At the r2SCAN on HSE06 geometries level, As on Si's site next to Cl on C's site in 4H-SiC (P63mc) (4H polytype, charge +1, spin 1/2, on the hexagonal site of C and the hexagonal site of Si, about Cs symmetry, nucleus: C with 4 Si at 1.86 to 1.89 Å, 4.39 Å from the atom with the most spin, mean of 2 alike) shows a spin-up minus spin-down electron count in the atom's Voronoi cell of 0.013 electrons. According to DFT-HSE06, Os on the Hf site in monoclinic hafnium(IV) oxide (charge -3, spin 1/2, about C1 symmetry, nucleus: Hf with 7 O at 2.06 to 2.32 Å and 1 Os at 2.62 Å, 2.62 Å from the atom with the most spin) (remark: this charge is never the stable one) has a spin-up minus spin-down electron count in the atom's Voronoi cell of -0.030 electrons, a local p-channel spin population (PAW-sphere projection) of -0.001 electrons and a d-projected spin magnetization within the atom's PAW sphere of -0.026 electrons.